Calculated properties

Crystal	System	Functional	Remark	Ta 4f7/2 core-level shift with respect to the substrate line [eV]	Initial-state contribution to the Ta 4f7/2 core-level shift relative to the substrate peak [eV]	Core-hole screening contribution to the Ta 4f7/2 BE shift relative to the substrate signal [eV]
distorted form of the adsorbate-free c-TaN(100) surface	surface Ta atom (bonded to H and 4 N, and to Si of the adsorbate; 0.6 Å below the adsorbate-free surface's top heavy atom) beside reacted SiH3(NiPr2) (split into C6H16NSi (on N and Ta) and H (on Ta)), surface coverage 0.65 nm⁻²	r2SCAN ΔSCF on r2SCAN+rVV10 geometries	its lab check passed, but had no case like this; the thin slab distorts; the surface is metastable, as it has a lower form; the slab is probably too thin, so it may be 0.4 eV off; other products may be lower	-0.77	-1.06	0.29